Simulation summary

## borophosphosilicate glass with three B and two P to 14 Si (modelled as Si28B6P4O75), reaction Si-O + HBr → Si-Br + H-O of one molecule with one Si-O bond, at one 1.62 Å bond picked as typical, with the attacked Si bonded to 4 O, and the leaving O to 2 Si at an angle of 142° to the bond
r2SCAN+rVV10 results
remark: the glass is a bond-switching model
change in zero-point energy on forming the prereaction complex from the gas-phase molecule and the empty glass: 0.05 eV

## amorphous HfSiO4, reaction Si-O + CH3OH → Si-OCH3 + H-O of one molecule with one Si-O bond, at one 1.66 Å bond picked as typical, with the attacked Si bonded to 4 O, and the leaving O to 1 Si and 2 Hf at angles of 100° and 101° to the bond
r2SCAN+rVV10 results
remark: a learned potential made the glass; other bonds change too
change in zero-point energy on forming the prereaction complex from the gas-phase molecule and the empty glass: 0.14 eV
zero-point contribution to the energy of reaction (referenced to the isolated molecule and pristine glass): 0.07 eV

## SiOCN (amorphous, 11 at% H, model formula Si₄₀O₄₀N₁₈C₁₀H₁₄), reaction Si-O + HBr → Si-Br + H-O of one molecule with one Si-O bond, attack on the Si of an SiO4 unit at one 1.63 Å bond chosen for a low saddle point, leaving O shared by 2 Si with a bridging angle of 156°
r2SCAN+rVV10 results
remark: the glass is a bond-switching model
change in zero-point energy on forming the prereaction complex from the gas-phase molecule and the empty glass: 0.04 eV
ZPE correction to the barrier measured from the separated reactants (free gas and empty glass): 0.10 eV
zero-point contribution to the energy of reaction (referenced to the isolated molecule and pristine glass): 0.15 eV

## non-crystalline GeS₂, reaction Ge-S + HCl → Ge-Cl + H-S of one molecule with one Ge-S bond, attack on the Ge of an GeS2 unit at one 2.35 Å bond chosen for a low saddle point, leaving S shared by 2 Ge with a bridging angle of 83°
r2SCAN+rVV10 results
remark: a learned potential made the glass
change in zero-point energy on forming the prereaction complex from the gas-phase molecule and the empty glass: 0.04 eV